| Compound | Case | Theory | Calculated smallest valence-to-conduction band gap at the same k-point [eV] | measured |
|---|---|---|---|---|
| AlAs (aluminium arsenide) | -1% uniaxial strain along [001] | GW (G0W0 from PBE) | 2.945 | unstrained AlAs (cubic, F-43m): smallest direct gap 2.95 eV |